Calculated properties

Formula & System & Theory & Remark & Mean density of states in a window of roughly ±0.2 eV centred on E$_F$ [states/eV per atom] \\
\hline
HfSTe & nanosheet & WC & doubtful & 0.195 \\